Simulation summary

compound, case, theory, remark, result
the reaction MoH(CO)2* → Mo(CO)2* + H* on Mo(110), -, harmonic transition-state theory on rev-vdW-DF2, this method missed its lab check on barriers, "log10 k_fwd (s⁻¹) at 200 °C 10.9; log10 k_fwd (s⁻¹) at 300 °C 11.3; log10 k_fwd (s⁻¹) at 400 °C 11.6; log10 kb (s⁻¹ per site, unit coverages) at 300 °C 11.7"
reaction RhCp(CO)2* + O* → Rh(CO)2* + cyclo[CH(O)CHCHCHCH]* on Rh(111) precovered with 10.2 O per nm², lateral cell area: 1.57 nm², harmonic transition-state theory on RPBE//rev-vdW-DF2, "the barrier may be far too high, as the path may not begin at the reactant's lowest pose; the layer rearranges into a higher form than its reference, and a lower one may exist; the barrier may be too low, as DFT didn't follow the whole path; only an estimate, as no saddle converged; may be too fast, as any rise to the separated fragments isn't counted", "log10 of the forward rate coefficient in s⁻¹ per surface site at 200 °C, for unit coverages of the reactants -14.8; log10 of the forward rate coefficient in s⁻¹ per surface site at 300 °C, for unit coverages of the reactants -9.7; log10 of the forward rate coefficient in s⁻¹ per surface site at 400 °C, for unit coverages of the reactants -6.2"
reaction Ru(acac)3* + H* → Ru(acac)2* + Hacac* on Ru(10-11), "Hacac: acetylacetone (enol), acac: acetylacetonate", harmonic transition-state theory on rev-vdW-DF2, "this method missed its lab check on barriers; close to its periodic image, so may depend on the cell's size; the saddle is only one stage's, and another may be higher; the barrier may be far too high, as the path may not begin at the reactant's lowest pose; DFT didn't follow the whole path", "log10 of the forward rate coefficient in s⁻¹ per surface site at 200 °C, for unit coverages of the reactants -6.2; log10 of the forward rate coefficient in s⁻¹ per surface site at 300 °C, for unit coverages of the reactants -2.7; log10 of the forward rate coefficient in s⁻¹ per surface site at 400 °C, for unit coverages of the reactants -0.3; log10 kb (s⁻¹ per site, unit coverages) at 300 °C -1.8"